First-principles data

cubic AgCl (#216)
functional: GW (G0W0 from PBE)
calculated direct band gap: 2.816 eV
experiment: AgCl (phase not stated): smallest direct gap = 5.46 eV (4.2 K, exciton peak plus binding energy, optical absorption)

trigonal YScInN₃ (#156)
functional: HSE06 hybrid DFT
calculated direct band gap: 3.194 eV